First-principles data

We ran r2SCAN ΔSCF on r2SCAN+rVV10 geometries on a surface Ru atom (bonded to 6 Al and 4 Ru, and to 2 Cl of the adsorbate; 0.2 Å above the adsorbate-free surface's top heavy atom) beside reacted MoCl5 (split into Cl4Mo (on Al and Ru) and Cl (on Al and Ru)) on bare RuAl(110) (coverage 1.00 per nm²) (remark: its lab check passed, but had no case like this; other products may be lower) and found that its binding energy offset of the ruthenium 3d5/2 photoemission peak from the substrate's own peak is 0.12 eV, its initial-state contribution to the Ru 3d5/2 core-level shift relative to the substrate peak is 0.33 eV and its relaxation contribution to the Ru 3d5/2 chemical shift with respect to the substrate peak is -0.21 eV.

We ran r2SCAN ΔSCF on r2SCAN+rVV10 geometries on a Ru atom (bonded to 7 C) of intact adsorbed tricarbonyl(1,3-cyclohexadiene)ruthenium on O(2×1)/Mo(110) with threefold-hollow adsorption at θ_O = 0.5 (coverage 0.89 per nm²) (remark: not checked against measurements; at best metastable, as a reacted form is lower; less sure for a transition metal in a compound) and found that its core-level Ru 3d5/2 binding-energy shift (relative to Ru bonded to 7 C in gaseous Ru(chd)(CO)3, after adding the adsorbate-free surface's work function) is -1.62 eV, its initial-state part of the Ru 3d5/2 shift (relative to Ru bonded to 7 C in gaseous Ru(chd)(CO)3, after adding the adsorbate-free surface's work function) is 0.93 eV and its final-state (screening) part of the Ru 3d5/2 shift (relative to Ru bonded to 7 C in gaseous Ru(chd)(CO)3, after adding the adsorbate-free surface's work function) is -2.55 eV.

When a Ru atom (in C8H10O2Ru; bonded to 6 C, and to N of the surface) of the adsorbed product of the step Ru(dmbd)(CO)3 → Ru(dmbd)(CO)2* + CO (dmbd = 2,3-dimethylbutadiene) on β-Si3N4(0001) (6.0 NH2/nm², 6.0 NH/nm²) (coverage 0.67 per nm²) is calculated with PBEsol ΔSCF on r2SCAN+rVV10 geometries (remark: not checked against measurements; the product may have lower forms; less sure for a transition metal in a compound), the core-level Ru 3d5/2 binding-energy shift (relative to Ru bonded to 7 C in gaseous Ru(dmbd)(CO)3) is -2.41 eV.

When a Ru atom (in C14H16Ru; bonded to 10 C, and to Ru of the surface) of reacted Ru(EtCp)2 (split into C14H16Ru (on Ru) and 2 × H (on Ru)) on Ru(0001) (clean surface) (coverage 0.99 per nm²) is calculated with r2SCAN ΔSCF on r2SCAN+rVV10 geometries (remark: not checked against measurements; other products may be lower; less sure for a transition metal in a compound), the core-level Ru 3d5/2 binding-energy shift (relative to Ru bonded to 10 C in gaseous Ru(EtCp)2, after adding the adsorbate-free surface's work function) is -0.04 eV, the initial-state part of the Ru 3d5/2 shift (relative to Ru bonded to 10 C in gaseous Ru(EtCp)2, after adding the adsorbate-free surface's work function) is 2.31 eV and the final-state (screening) part of the Ru 3d5/2 shift (relative to Ru bonded to 10 C in gaseous Ru(EtCp)2, after adding the adsorbate-free surface's work function) is -2.35 eV.